First-principles data

compound & symmetry & case & functional & E$_{vac}$ − E$_{CBM}$ [eV] \\
\hline
(001)-oriented SnHfO$_{4}$ surface & P2$_{1}$/c, No. 14 & 10.7 Å film & LDA & 4.77 \\
Ge$_{2}$Sb$_{2}$S$_{5}$ & P-3m1, No. 164 & freestanding sheet, 1 layer & HSE06@PBE & 4.75 \\